| Compound | Symmetry | Method | Thermal expansion coefficient along the c axis at 300 K from a machine-learned potential [ppm/°C] |
|---|---|---|---|
| Ca4Re6O19 | I23 | a learned potential, quasi-harmonic to first order, on a structure that the potential relaxed and DFT didn't | 7.3 |
| LiTi3N4 | Cmmm | a learned potential, quasi-harmonic to first order, on a structure that the potential relaxed and DFT didn't | 8.7 |
| La4PdGa6Al6 | No. 229 | a learned potential, quasi-harmonic to first order, on a structure that the potential relaxed and DFT didn't | 13.5 |
| Ba2SrCr2MoO9 | No. 194 | a learned potential, quasi-harmonic to first order, on a structure that the potential relaxed and DFT didn't | 8.6 |
| YPtAsO6 | No. 149 | a learned potential, quasi-harmonic to first order, on a structure that the potential relaxed and DFT didn't | 4.0 |
| Cs2SrPdF6 | No. 225 | a learned potential, quasi-harmonic to first order, on a structure that the potential relaxed and DFT didn't | 12.4 |
| ScAl3Se6 | P-31c | a learned potential, quasi-harmonic to first order, on a structure that the potential relaxed and DFT didn't | 4.7 |